DFT results

DFT-r2SCAN run on CrRh6V (space group No. 187) finished: n(V 3d) per atom summed over filled states = 3.8, DOS-weighted average of E − EF over occupied V 3d states = -2.31 eV, n(Cr 3d) per atom summed over filled states = 4.9, DOS-weighted average of E − EF over occupied Cr 3d states = -2.36 eV, n(Rh 4d) per atom summed over filled states = 8.2, DOS-weighted average of E − EF over occupied Rh 4d states = -3.24 eV
DFT-r2SCAN run on ScPtGaSi (space group Amm2) finished: n(Ga 4p) per atom summed over filled states = 2.4, DOS-weighted average of E − EF over occupied Ga 4p states = -4.27 eV, n(Si 3p) per atom summed over filled states = 2.9, DOS-weighted average of E − EF over occupied Si 3p states = -4.74 eV
r2SCAN+rVV10 run on Ba2SiSe2S2 (space group P21/m) finished: n(Ba 5p) per atom summed over filled states = 6.0, band center ε_5p − E_VBM of occupied Ba states = -12.43 eV, n(Si 3p) per atom summed over filled states = 2.3, n(Se 4p) per atom summed over filled states = 5.0, band center ε_4p − E_VBM of occupied Se states = -1.76 eV, n(S 3p) per atom summed over filled states = 5.1
r2SCAN+rVV10 run on C4H12AgCsN2O8S4 (space group No. 15) finished: n(S 3p) per atom summed over filled states = 1.5, band center ε_3p − E_VBM of occupied S states = -7.05 eV
DFT-r2SCAN run on Co2Y3Zn9 (space group No. 71) finished: n(Y 4d) per atom summed over filled states = 2.7, DOS-weighted average of E − EF over occupied Y 4d states = -2.14 eV, n(Co 3d) per atom summed over filled states = 7.9, DOS-weighted average of E − EF over occupied Co 3d states = -2.09 eV, n(Zn 3d) per atom summed over filled states = 9.9, DOS-weighted average of E − EF over occupied Zn 3d states = -7.40 eV
DFT-r2SCAN run on CuGaIn (space group No. 131) finished: n(Cu 3d) per atom summed over filled states = 9.7, DOS-weighted average of E − EF over occupied Cu 3d states = -3.71 eV, n(In 5s) per atom summed over filled states = 1.1, DOS-weighted average of E − EF over occupied In 5s states = -5.90 eV, n(In 5p) per atom summed over filled states = 2.1, DOS-weighted average of E − EF over occupied In 5p states = -3.76 eV
DFT-r2SCAN run on GaNi3Rh3 (space group No. 148) finished: n(Ni 3d) per atom summed over filled states = 8.7, DOS-weighted average of E − EF over occupied Ni 3d states = -2.19 eV, n(Rh 4d) per atom summed over filled states = 8.3, DOS-weighted average of E − EF over occupied Rh 4d states = -2.89 eV, n(Ga 4s) per atom summed over filled states = 1.2, DOS-weighted average of E − EF over occupied Ga 4s states = -7.61 eV
r2SCAN+U run on F7K3W (space group No. 8) finished: n(K 3p) per atom summed over filled states = 6.0, band center ε_3p − E_VBM of occupied K states = -12.67 eV, n(W 5d) per atom summed over filled states = 3.3, band center ε_5d − E_VBM of occupied W states = -3.79 eV, n(F 2p) per atom summed over filled states = 5.6, band center ε_2p − E_VBM of occupied F states = -4.55 eV